Task: estimate the r2SCAN+rVV10 result for a surface Ir atom (bonded to 9 Ir, and to C of the adsorbate; 0.2 Å above the adsorbate-free surface's top heavy atom) beside the adsorbed product of the step Ni(CO)4 → Ni(CO)3* + CO* on bare Ir(111) (coverage 0.98 per nm²) (remark: the product may have lower forms).
Answer: shortest bond length Ir-Ir 2.69 Å, longest bond length Ir-Ir 2.84 Å and bond length Ir-C (to the adsorbate) 1.84 Å